Simulation summary

crystal & case & method & remark & result \\
\hline
CHCHCC/Ru(10$\bar{1}$5) & - & r²SCAN+rVV10//rev-vdW-DF2 & the same calculation in rev-vdW-DF2 missed its lab check & formation energy (against CH4(g) and H2(g)) 3.93 eV \\
low-density a-InGaZnO$_4$ (5.53 g/cm³) with interstitial Cl & at a site where it is a chloride anion at net charge -1, Cl bound to neighboring Ga at 2.37 Å and Zn at 2.43 Å, electron chemical potential at the CBM, μ_Cl = ½μ(Cl$_2$) & HSE06 (relaxed in HSE06) & a learned potential made the glass; not checked against measurements; one site in one model & formation energy (charge -1) -0.90 eV \\
Al(CH$_3$)$_3$Br/Mo(111) & - & optB88-vdW//rev-vdW-DF2 & the same calculation in rev-vdW-DF2 missed its lab check; some starts fell apart, so it may be short-lived & formation energy (against Al(s), HBr(g), CH4(g) and H2(g)) -1.72 eV \\